DFT results

Formula, Symmetry, System, Functional, Remark, Magnetic moment [μB per atom]
monoclinic Co2Pd3Ni3, "Pm, No. 6", -, r²SCAN, -, 0.9
tetragonal MnPtNi2N, "P4/mmm, No. 123", ↑↑↓, HSE06, -, 0.5
VNb2WSe8, Pmm2, -, LDA, doubtful, 0.1
orthorhombic MnRh5, "Cmmm, No. 65", -, r²SCAN, -, 0.3